Calculated properties

Ca2SrTe3 [C2/m] (C2/m order) was studied in DFT-PBEsol, where its volume equals 32.9 Å^3/atom.
RuB [Immm] was studied in r2SCAN+SOC, where its volume equals 10.3 Å^3/atom.
Within DFT-r2SCAN, WNi2Ga [P4/mmm] is found to have a volume of 12.5 Å^3/atom.
Hf5Sb4 [I4/m] was studied in DFT (LDA), where its volume equals 23.4 Å^3/atom.